First-principles data

Crystal	Space group	System	Functional	Calculated band gap [eV]
SrSn4Se4S	Immm, orthorhombic	-	PBEsol	0.0
LaFeCuAl5	Imm2, orthorhombic	-	HSE06	0.0
CrRh3	Pm-3m, cubic	+1.2% uniaxial strain along [111]	LAK	0.0
Ba6MgPbO2	Fm-3m, cubic	-1% biaxial strain in the (001) plane	HSE06	0.0
AlSBr	P3m1, trigonal	-	HSE06+D3	3.6
ordered In0.75Ga0.25As0.25Sb0.75	R3m, rhombohedral	-0.8% biaxial strain in the (10-10) plane	BEEF-vdW	0.0
Fe14AlSn	Cmmm	+1% biaxial strain in the (010) plane	HSE06	0.0
In4C3	R-3m	+4.5% uniaxial strain along [11-20], other dimensions held	r2SCAN	0.0
PtAg3	I4/mmm, tetragonal	-	HSE12+SOC	0.0
Rb2LiNiF6	Fm-3m, cubic	spins alternating (111) planes	r²SCAN-L	0.0
C4H20B4Cl2N2O6	P-1, triclinic	+2.4% uniaxial strain along [010], other dimensions held	HSE06+D3	5.4
ordered In0.25Al0.125Ga0.625P0.75As0.25	Pm, monoclinic	-	PBEsol0	2.3
Li3YAs2	P-3m1, trigonal	-	HSE12	0.8
TaNb2Ni2Al7	Cm	at 4 GPa	r2SCAN	0.0
ScCoGa5	P4/mmm, tetragonal	-	HSE06	0.0
RuPtRhAl	F-43m	on the lattice of RuPtNiAl	PBEsol	0.0